| Formula | Space group | Case | Functional | Remark | Result |
|---|---|---|---|---|---|
| NiZrF6 | R-3 | - | r2SCAN+U | - | one-dimensional rms displacement of Ni atoms at 298 K 0.085 Å; one-dimensional rms displacement of Zr atoms at 298 K 0.082 Å; one-dimensional rms displacement of F atoms at 298 K 0.126 Å |
| GaAl2N3 | Cc | electrons | r2SCAN + spin-orbit coupling | - | maximum power factor per unit relaxation time (PF/τ) for Seebeck magnitudes ≥ 100 μV/K at 300 K 8.7 ×10¹⁰ W/(m K² s) |
| K3HoV2O8 | P-3m1 | holes | DFT-HSE06 | - | 600 K Seebeck coefficient when doped to 1e+18 carriers per cubic centimeter 821 μV/K; 600 K Seebeck coefficient when doped to 1e+19 carriers per cubic centimeter 623 μV/K; 600 K Seebeck coefficient when doped to 1e+20 carriers per cubic centimeter 425 μV/K; 600 K Seebeck coefficient when doped to 1e+21 carriers per cubic centimeter 227 μV/K |
| GdY$_7$O$_{12}$ | I2$_1$2$_1$2$_1$ | - | DFT-r2SCAN | - | constant-volume specific heat (Cv, 298 K) 0.416 J g⁻¹ K⁻¹ |
| PbZrO$_3$ (lead(II) zirconate) | Cm | - | DFT-r2SCAN | - | theoretical minimum direct energy gap 3.08 eV; theoretical SOC-corrected band gap 2.82 eV |
| YbCdPb | P$\bar{6}$2m | - | DFT-r2SCAN | - | average on-site harmonic force constant for ytterbium 49 N/m; average on-site harmonic force constant for cadmium 53 N/m; average on-site harmonic force constant for lead 86 N/m |
| alpha-cristobalite silicon(IV) oxide | P4$_1$2$_1$2 | - | DFT-r2SCAN | - | average on-site harmonic force constant for silicon 795 N/m; average on-site harmonic force constant for oxygen 419 N/m |
| Cs$_2$AgVS$_4$ | Fddd | calculated at 300 K | r2SCAN+rVV10 | - | lattice thermal conductivity along the a axis 0.65 W/mK; b-axis lattice thermal conductivity 0.33 W/mK; c-axis lattice thermal conductivity 0.32 W/mK |
| CsMnF$_4$ | P4/n | calculated at 300 K | r2SCAN+U | - | frequency ω at which the normalized cumulative κ$_L$ of 100 nm grains reaches 50% 109 cm^-1; frequency ω at which the normalized cumulative κ$_L$ of 100 nm grains reaches 90% 563 cm^-1 |
| Ba3ScTe5 | P63/mcm | - | HSE06 + spin-orbit coupling | - | intrinsic S at T = 300 K (DOS scattering model) 10 μV/K; intrinsic S at T = 600 K (DOS scattering model) 25 μV/K; intrinsic S at T = 900 K (DOS scattering model) 32 μV/K |
| CoTiV$_4$O$_{12}$ | C2 | - | r2SCAN+U | without LO-TO splitting | maximum zone-center phonon frequency (no LO-TO splitting) 931 cm^-1 |
| Cu2FeGeS4 | I-42m | - | DFT-r2SCAN | - | √⟨u_c²⟩ of Cu at 298 K 0.118 Å; √⟨u_⊥c²⟩ of Cu at 298 K 0.117 Å; √⟨u_c²⟩ of Fe at 298 K 0.106 Å; √⟨u_⊥c²⟩ of Fe at 298 K 0.095 Å; √⟨u_c²⟩ of Ge at 298 K 0.087 Å; √⟨u_⊥c²⟩ of Ge at 298 K 0.086 Å |
| CrBON | Pmc2$_1$ | calculated at 300 K | DFT-r2SCAN | - | frequency below which phonons contribute 50% of κ$_L$ 169 cm^-1; frequency below which phonons contribute 90% of κ$_L$ 390 cm^-1 |
| ordered Mg$_{0.25}$Hg$_{0.75}$Te | I$\bar{4}$2m | - | r2SCAN+rVV10 and r2SCAN | - | maximum thickness-shear-mode (TSM) coupling coefficient k² 0.3 %; highest transverse thin-film piezoelectric coefficient e$_{31}$,f 0.10 C m⁻²; maximum harvesting FOM (e$_{31}$,f)²/(ε_0ε_r) 0.06 GPa |
| beta-Y2Si2O7 | C2/m | electrons | HSE06 + spin-orbit coupling | - | 600 K Seebeck coefficient when doped to 1e+18 carriers per cubic centimeter -503 μV/K; 600 K Seebeck coefficient when doped to 1e+19 carriers per cubic centimeter -308 μV/K; 600 K Seebeck coefficient when doped to 1e+20 carriers per cubic centimeter -132 μV/K; 600 K Seebeck coefficient when doped to 1e+21 carriers per cubic centimeter -50 μV/K |
| LiCdBO$_3$ (lithium cadmium borate) | P$\bar{1}$ | positive charge carriers (holes) | r2SCAN + spin-orbit coupling | - | maximum PF/τ at 300 K 21 ×10¹⁰ W/(m K² s); maximum PF/τ at 600 K 25 ×10¹⁰ W/(m K² s); maximum PF/τ at 900 K 24 ×10¹⁰ W/(m K² s) |